DFT results

DFT-PBEsol gives trigonal Zr$_{11}$N$_{12}$ (space group P$\bar{3}$m1, trigonal) an incompressibility of 247 GPa.

DFT-HSE06 predicts that orthorhombic Li$_{3}$Mg$_{2}$NbO$_{6}$ (space group Fddd, orthorhombic) has a V/N of 9.3 Å³ per atom.

DFT-r2SCAN predicts that tetragonal Pd$_{4}$S (space group P$\bar{4}$2$_{1}$c, tetragonal) has an incompressibility of 157 GPa.

DFT-r2SCAN predicts that the (111) surface of cubic Ta$_{3}$RhGe$_{2}$C (space group Fd$\bar{3}$m, cubic) has a specific surface energy of 1.94 J/m2.

r²SCAN+rVV10 gives hexagonal ZrTe$_{2}$ (space group P6$_{3}$mc, hexagonal) a V/N of 31.6 Å³ per atom.

DFT-r2SCAN gives tetragonal FeNi$_{4}$Al (space group P4/mmm, tetragonal) a density of 7.97 g cm⁻³, an energy above the convex hull of competing phases of 17 meV atom⁻¹, a cohesion energy of 4.77 eV atom⁻¹ and an electronic density of states at the Fermi level N(E$_{F}$) of 0.58 per eV per atom.

DFT-r2SCAN predicts that monoclinic Ba$_{2}$Cd$_{3}$O$_{5}$ (space group C2/m, monoclinic) has an incompressibility of 99 GPa.

DFT-HSE06 predicts that Zn2As2O7 (space group C2/c) has a calculated smallest direct gap of 4.17 eV.

DFT-r2SCAN predicts that monoclinic Pt$_{3}$InSn$_{5}$ (space group C2/c, monoclinic) has a calculated band gap of 0.00 eV.

HSE06+D3 gives monoclinic InAl$_{2}$As$_{3}$ (space group Cc, monoclinic) a V/N of 23.6 Å³ per atom.

DFT-r2SCAN predicts that trigonal Ta$_{22}$TlGa$_{5}$SnC$_{16}$ (space group P3m1, trigonal) has a density of 13.50 g cm⁻³, an energy above the convex hull of competing phases of 25 meV atom⁻¹, a cohesion energy of 7.64 eV atom⁻¹ and an electronic density of states at the Fermi level N(E$_{F}$) of 0.26 per eV per atom.

DFT-r2SCAN gives tetragonal Ag₈Cu₈Al₁₅TcS₃₂ (space group P4̄) an incompressibility of 81 GPa.